formula & system & theory & remark & result \\
\hline
SiF4 adsorbed on fluorinated monoclinic HfO2(001), with 7.6 bridging F per nm² & coverage 0.95 per nm², intact & rev-vdW-DF2//r2SCAN+rVV10 & not checked against measurements; one of several forms of this termination; the surface is metastable, as it has a lower form; at best metastable, as a reacted form is lower in r2SCAN+rVV10 & adsorption energy (negative if bound) -0.81 eV \\
the reaction Al(acac)Cl2* → AlCl2* + acac* on Al/Ni-terminated NiAl(110) & acac: acetylacetonate & optB88-vdW//rev-vdW-DF2 & this method puts whole depositions too far uphill & ΔE_rxn (species adsorbed separately) 0.55 eV \\